Calculated properties

[r2SCAN+rVV10, with faces that a learned potential relaxed and DFT didn't] Gd2O3 (gadolinium oxide) (P6_3mc, no. 186), face: (0 0 1): energy of formation of a 5 nm nanocrystal based on surface slabs optimised with an ML potential instead of DFT = -3.572 eV atom⁻¹
[DFT-r2SCAN] Al2Si34C35O (Pm): bulk modulus = 223 GPa